r2SCAN run on amorphous In2O3, In atom (bonded to 4 O; 2.75 Å from the defect) at an O vacancy holding two H (charge +2; as one H on metal and a hydroxyl; the missing O was bonded to 4 In; nearest metals In at 1.9 Å, In at 2.2 Å, In at 2.3 Å, In at 2.5 Å and In at 3.7 Å) (remark: such values missed their lab check, which had only other elements; a learned potential made the glass; the sign means little, as η is near 1) finished: ¹¹⁵In nuclear quadrupole coupling constant (C_Q) = 187 MHz, asymmetry parameter η of the electric field gradient tensor = 0.92